Computed values

At the r2SCAN level, La3Au5Si2 in Cm shows a formation energy of -0.83 eV/atom. According to PBEsol, Cu2CoBa2N2 in Cmce, No. 64 has a largest atomic moment of 1.20 μB, a magnetisation of 0.10 T, a size of the spin polarisation at Fermi level of 56 % and a lead of parallel spins over the best other order of 13 meV per magnetic atom. According to r²SCAN+rVV10, KPO3 in Pbcm has a density of 2.90 g/cm³ and a cohesive energy of 5.07 eV/atom. In the lab, KPO3 (phase not stated) shows a density of 2.392 g/cm³. At the PBEsol+DMFT at 600 K with a fixed double counting, paramagnetic level, YMnC in Pnma (double counting: fixed, bands: pbesol, kelvin: 600) shows a paramagnet's gap by DMFT of 0.0 eV, a mass enhancement by DMFT of 1.60, an electronic heat capacity coefficient γ by DMFT, per formula unit of 7.9 mJ/(mol K²), a paramagnet's largest lasting local moment along one axis by DMFT of 0.56 μB and a largest instantaneous local moment along one axis by DMFT of 1.96 μB. At the r2SCAN level, InBiO3 in Pnma, No. 62 (NM calculation) shows a density of 8.51 g/cm³ and a cohesive energy of 4.17 eV/atom. According to r2SCAN, Sr7SnB6O18 in R-3, No. 148 has a density of 4.34 g/cm³, an energy above competing phases of -5 meV/atom and a cohesive energy of 6.21 eV/atom. According to r²SCAN+rVV10, Cs3AuPb2Sn2 in Pmmn has a bulk modulus of 16 GPa. According to HSE06, pyrite PtN2 has a calculated least direct gap of 2.74 eV and a calculated band gap with spin-orbit coupling of 2.44 eV. At the r²SCAN+rVV10 level, Mn2GeTe4 in P-4m2, No. 115 shows a density of 5.44 g/cm³, an energy above competing phases of 65 meV/atom and a cohesive energy of 3.29 eV/atom. At the r²SCAN+DMFT at 600 K with a fixed double counting, paramagnetic level, Cr2SmSi2 in P4/nmm, No. 129 (remark: 4f levels left out; 4f moments left out) shows a paramagnet's gap by DMFT of 0.0 eV, an instantaneous local moment by DMFT of 3.67 μB and a lasting local moment by DMFT of 3.39 μB. According to PBEsol, Cr4Li27N16 in I-43m, No. 217 has a volume of 9.2 Å³/atom. According to r²SCAN+rVV10, YbBr2 in P-3m1 has a net magnetic moment of 0.00 μB/atom. According to r2SCAN, SrMg3In in C2/m has a density of 3.25 g/cm³, an energy above competing phases of 52 meV/atom, a cohesive energy of 2.07 eV/atom and a states at Fermi level of 0.32 per eV per atom. According to r²SCAN+rVV10, Cu2PSe4 in I-42m, No. 121 has a density of 5.12 g/cm³, a cohesive energy of 3.40 eV/atom and a states at Fermi level of 0.944 per eV per atom. At the r²SCAN+rVV10 level, NiV6Te6 in P-62m shows a largest atomic moment of 2.41 μB, a magnetisation of 0.00 T and a lead of parallel spins over the best other order of -168 meV per magnetic atom. According to G₀W₀@r²SCAN, ZrMo2O8 in C2/m has a least direct gap by G0W0 from r2SCAN of 5.03 eV and an excess of the least direct gap over the band gap by G0W0 from r2SCAN of 0.19 eV.